Simulation summary

barium monosilicide (BaSi) in Pnma, neutral vacant silicon site (VSi), 32-atom cell, Si-rich; r²SCAN; formation energy: 1.67 eV